Cu diffusion along the (10-13)[1-210] symmetric tilt grain boundary in hcp Ru by RPBE (remark: the same calculation in r2SCAN missed its lab check) => segregation energy from the energetically most favorable site in bulk ruthenium (negative if exothermic) -0.56 eV